## Rh in Fm-3m, solute Ru on the (111) surface, unreconstructed, with the B step (close-packed, with a triangular microfacet), on the vicinal (332) surface with terraces 12.3 Å wide, one Ru per 8.0 Å of step, with Ru in place of a top-layer Rh atom at the step's foot
LDA on rescaled PBEsol geometries results
local magnetic moment on Ru: 0.0 μ_B

## amorphous Ga2O3, O atom (bonded to 3 Ga; 2.74 Å from the defect) at an O vacancy (charge +2; the missing O was bonded to 3 Ga; nearest metals Ga at 1.8 Å, Ga at 2.5 Å, Ga at 2.5 Å, Ga at 2.5 Å and Ga at 3.1 Å)
LAK on r2SCAN geometries results
remark: such values missed their lab check; a learned potential made the glass; includes a lasting rearrangement of the glass
¹⁷O NMR quadrupolar coupling parameter C_Q: 5.60 MHz

## fluorinated (1̄11) facet of m-HfO₂ (θ_F = 18.3 nm⁻²), surface Hf atom (bonded to 3 O and 4 F, and to F of the adsorbate; 2.1 Å below the adsorbate-free surface's top heavy atom) beside intact adsorbed XeF2, surface coverage 0.76 nm⁻²
HSE06 ΔSCF on r2SCAN+rVV10 geometries results
remark: its lab check passed, but had no case like this; the surface is metastable, as it has a lower form; its calibration, in a metal, may not carry over; a bond of the surface opens; less sure for a transition metal in a compound
Hf 4f7/2 binding energy (referenced to the vacuum level of the adsorbate-free surface, calibrated to one measured line): 24.96 eV

## the reaction SiH2I2* → SiHI2* + H* on Si-terminated CoSi2(111) precovered with 3.4 acac per nm², 1.49 nm² cell, acac: acetylacetonate
rev-vdW-DF2 results
remark: this method missed its lab check on clean surfaces' barriers; the layer has a lower arrangement that the search missed; the surface itself rearranges; counts from the reactant's rearranged layer; the top may be too high, as its layer is in a higher form than the reactant's; the clean surface's cell may differ in width; the clean surface's value is doubtful
change in transition-state energy from the clean surface, with both energies relative to the gas: 1.15 eV

## clean Si₀.₅Ge₀.₅(100)-p(2×2) surface with buckled dimers, recoil ejection of Ge from the surface, Ge given momentum along the outward surface normal, 3 Ge-Ge and 1 Ge-Si bonds to the rest of the surface, Δz = 1.50 Å below the highest atom, 1.22 nm² cell, 0 K
RPBE on r2SCAN geometries results
remark: not checked against measurements
rigid dissociation energy for loss of neutral Ge (no atoms relaxed): 5.71 eV

## hydroxylated bixbyite In2O3(111), with 3.4 bridging OH per nm², reaction O-H* + WF6 → O-WF5* + HF (first ligand exchange), 1.78 nm² cell
r2SCAN+rVV10 results
remark: other bonds change too
Bader charge on the reacting H atom in the transition state: 0.69 e
Bader charge on the reacting W atom in the transition state: 3.38 e
Bader charge on the reacting F atom in the transition state: -0.76 e

## InAs (F-43m) with Zr on 3.12% of the In sites (5.6×10²⁰ cm⁻³), periodic array of neutral dopants, at the undoped r2SCAN+rVV10 lattice, site symmetry 222, no spin-orbit coupling
LAK on r2SCAN geometries results
remark: the same calculation in HSE06 missed its lab check; another form is close in energy, and other methods may prefer it; dopant states pin the Fermi level, so the carrier count is an estimate
calculated Eg(doped) − Eg(undoped), taken between host-like band edges: 0.173 eV

## (101)-oriented α-cristobalite SiO₂ with surface concentrations of 2.4 × 10¹⁴ OSi(CH3)3/cm² and 2.4 × 10¹⁴ OH/cm², C atom (in C5H5F3O2; bonded to H and 2 C) of reacted trifluoroacetylacetone (enol) (turned into C6H8F3O2 (with CH3 from the slab, on Si)), surface coverage 0.61 nm⁻²
HSE06 ΔSCF on r2SCAN+rVV10 geometries results
remark: not checked against measurements; one of several forms of this termination; other products may be lower
core-level C 1s binding-energy shift (relative to C bonded to H and 2 C in gaseous Htfac): -1.91 eV

## the reaction C2H2* → CHC* + H* on Si-terminated ZrSi2(021) (axes c < a < b)
RPBE//rev-vdW-DF2 results
remark: not checked against measurements
surface reaction energy ΔE, each adsorbate in its own cell: 0.35 eV

## heavily mercury-doped GaN (P63mc, 2.78% of the gallium replaced, 1.2×10²¹ dopant atoms/cm³), periodic charge-neutral doping, pristine r2SCAN lattice constants, SOC not included
DFT (r2SCAN) results
remark: not checked against measurements; its carriers are neither clearly free nor bound; the valence band edge is ill-defined
energy shift on doping of the lowest component of the split valence band maximum in the minority-spin channel: -0.147 eV
minority-spin spectral weight of the lowest level of the split valence band edge: 62 %
energy shift on doping of the second-lowest component of the split valence band maximum in the minority-spin channel: 0.451 eV
spectral weight of the next-to-lowest minority-spin level formed by the splitting of the top of the valence band: 33 %

## AlTi₂C in P6₃/mmc, #194, hafnium substitutional on titanium
PBEsol on r2SCAN geometries results
remark: not checked against measurements
solution energy of Hf relative to bulk Hf and bulk Ti: 0.28 eV

## hexagonal boron nitride, silicon substitutional on boron adjacent to a magnesium substitutional on boron, at the measured lattice, charge +1, spin 1/2, about C1 symmetry, nucleus: N with 3 B at 1.44 to 1.45 Å, 2.39 Å from the atom with the most spin
hybrid DFT (HSE06) results
isotropic part of the nitrogen-14 hyperfine tensor: 8.79 MHz
axial part b of the ¹⁴N hyperfine interaction (A∥ = a_iso + 2b): 2.59 MHz
¹⁴N NQCC: 0.26 MHz
asymmetry parameter of the electric-field-gradient (EFG) tensor: 0.86
net spin within the atom's Voronoi cell: 0.042 electrons
l = 0 projected spin population in the atom's PAW sphere: 0.004 electrons

## In-Zn-O in the amorphous phase (In:Zn at. ratio 1:2), O atom (bonded to 1 In and 3 Zn; 3.12 Å from the defect) at an O vacancy holding two H (charge 0; as two H on metals; the missing O was bonded to 2 In and 2 Zn; nearest metals Zn at 1.9 Å, In at 2.4 Å, Zn at 2.6 Å, In at 2.8 Å and Zn at 3.0 Å)
DFT (r2SCAN) results
remark: not checked against measurements; a learned potential made the glass; with the core hole its sign may differ
O 1s binding energy shift in the initial-state approximation, relative to the O mean in the pristine film: -0.18 eV
initial-state O 1s core-level binding energy shift relative to the same atom in the defect-free structure: 0.17 eV

## ruthenium in P6₃/mmc, #194, chlorine-fluorine complex with each atom occupying its own ruthenium vacancy in an off-centre position, supercell of 96 sites, Cl and F 4.37 Å apart on sites 4.27 Å apart, no host atom adjacent to both, 3 Ru around Cl, 3 Ru around F
DFT (r2SCAN) results
shortest F-Ru interatomic distance: 2.15 Å
off-center displacement of F: 0.74 Å

## Si in Fd-3m, interstitial Pt at the coherent twin boundary on (111), charge 0, relative to its lowest site in the bulk
r2SCAN (VASP) results
remark: not checked against measurements
E_seg (0.0 Å from the fault midplane, coordinated by 6 Si): -0.205 eV
E_seg (1.4 Å from the fault midplane, coordinated by 6 Si): -0.220 eV
E_seg (4.5 Å from the fault midplane, coordinated by 6 Si): -0.003 eV
E_seg (7.9 Å from the fault midplane, coordinated by 6 Si): 0.008 eV
E_seg (8.9 Å from the fault midplane, coordinated by 7 Si): 0.273 eV

## amorphous InGaZnO_x (In/Ga/Zn molar ratio 10/1/1), O atom (neighbours In at 2.15 Å (which has 5 O), In at 2.16 Å (5 O), In at 2.16 Å (4 O), In at 2.52 Å (5 O); 2.48 Å from the defect) at an O vacancy holding one H (charge -1; as H on metal; the missing O was bonded to 3 In and 1 Ga; nearest metals In at 1.8 Å, Ga at 1.9 Å, In at 2.4 Å, In at 2.8 Å and In at 3.4 Å)
LAK ΔSCF on r2SCAN geometries results
remark: not checked against measurements; a learned potential made the glass; it may ionize in a larger cell; metals trap two of the electrons, and in HSE06 such forms are almost never as stable as charge +1; without the cell's charged background, about 0.2 eV higher per unit of positive charge
O 1s BE shift vs. mean O BE of the defect-free film: -0.24 eV